| crystal | system | theory | remark | average adatom–adatom binding energy per atom of the cluster, isolated-adatom reference (positive = attractive) [eV] | E_detach (one atom to an isolated adatom) [eV] |
|---|---|---|---|---|---|
| 2-atom Al cluster on the bare m-HfO2(-111) surface | lowest-energy isomer identified, without surface reaction | HSE06+D3(BJ)//r2SCAN+rVV10 | the same calculation in r2SCAN+rVV10 missed its lab check; rests on an intact structure that is metastable against reacting with the surface | 0.15 | 0.30 |